DFT results

[rVV10] C6H2B2F2Se4 (P-1) (remark: doubtful): directionally averaged hole effective mass (harmonic mean) = 1.936 m0